Simulation summary

1. C18H14N2O2 (P-1): r2SCAN+rVV10 nearest neighbours (H–N) 1.01 Å, nearest neighbours (C–H) 1.07 Å, nearest neighbours (C–C) 1.20 Å, nearest neighbours (C–O) 1.22 Å, nearest neighbours (C–N) 1.36 Å
2. ErLuAg2O4 (erbium lutetium silver oxide) (P-3m1, trigonal): r2SCAN nearest neighbours (Ag–O) 2.06 Å, nearest neighbours (Lu–O) 2.23 Å, nearest neighbours (Er–O) 2.24 Å